a-GaZnO (Ga:Zn = 1:1), Ga atom (neighbours O at 1.81, 1.83, 1.86 and 1.88 Å; nearest metal Ga at 3.00 Å; 4.43 Å from the defect) at an O vacancy (charge +1; the missing O was bonded to 3 Ga; nearest metals Ga at 1.9 Å, Ga at 2.3 Å, Zn at 2.8 Å, Ga at 3.0 Å and Zn at 3.4 Å)
functional: DFT-r2SCAN
remark: not checked against measurements; a learned potential made the glass; this method's Ga and In couplings were 30 to 70% too small in two measured radicals; the isotropic part lacks core polarization; this form is never the stable one in HSE06
isotropic ⁶⁹Ga hyperfine coupling: 105 MHz
principal ⁶⁹Ga hyperfine value (smallest in size): 102 MHz
principal ⁶⁹Ga hyperfine value (middle in size): 102 MHz
principal ⁶⁹Ga hyperfine value (largest in size): 111 MHz

interstitial O in the subsurface of Si-terminated CoSi2(111), the most weakly bound atom of an adsorbed layer of 4.0 O atoms/nm² (2 per cell), with the others left on the surface, most stable site 2.58 to 5.16 Å deep
functional: rev-vdW-DF2
remark: this method missed its lab check on pure metals; the thin clean slab is slightly more stable with its upper planes slid; a whole plane shifted sideways, so it may depend on the slab's size
energy relative to O on the surface: 1.40 eV

aniline adsorbed on fluorinated β-Ga2O3(010), with 2.9 terminal F and 8.7 bridging F per nm², coverage 0.73 per nm², intact
functional: rev-vdW-DF2//r²SCAN+rVV10
remark: not checked against measurements; the surface is metastable, as it has a lower form; a bond of the surface opens
adsorption energy (negative if bound): -2.02 eV

interstitially incorporated H2 molecule in amorphous gallium-zinc oxide (Ga:Zn molar ratio of 1:5), mean over sites beside voids, Fermi level at the conduction band minimum, against H2 gas
functional: HISS
remark: a learned potential made the glass; not checked against measurements
formation energy (charge 0, where H2 stays whole): 0.10 eV

gaseous SbCl, name: antimony monochloride
functional: ωB97M-V without VV10//ωB97X-D3(BJ)
remark: not checked against measurements
mean static electronic polarizability: 8.45 Å³

reaction Cu(CF3C(O)CC(CF3)O)(cod)* → Cu(cod)* + CF3C(O)CC(CF3)O* on Al-terminated θ-CuAl2(001), cod: 1,5-cyclooctadiene
functional: r²SCAN+rVV10//rev-vdW-DF2
remark: this method puts whole depositions too far uphill
reaction energy (each species adsorbed separately): -0.58 eV

ZnO (zinc oxide), Cr at the Zn position, charge +2, spin 1, about C3v symmetry, nucleus: O with 4 Zn at 1.94 to 1.99 Å, 3.77 Å from the atom with the most spin, mean of 3 alike
functional: r²SCAN on HSE06 geometries
remark: in a test radical the isotropic part was over 25% off the all-electron value
isotropic ¹⁷O hyperfine coupling a: -0.42 MHz
axial ¹⁷O hyperfine coupling b (A∥ = a + 2b): -0.17 MHz

a free-standing (010) film of 6 cation layers cut from monoclinic (P21/c) ZrO2, at -1.5% biaxial strain, bare
functional: HSE06 on r²SCAN+rVV10 geometries
remark: not checked against measurements
surface energy (mean of both faces, relative to the equally strained crystal): 1.25 J/m²
energy relative to the bulk monoclinic (P21/c) phase without strain: 355.2 meV per cation
energy of the equally strained crystal that it was cut from relative to the bulk monoclinic (P21/c) phase without strain: 17.3 meV per cation
magnitude of the difference between its faces' vacuum levels: 0.00 eV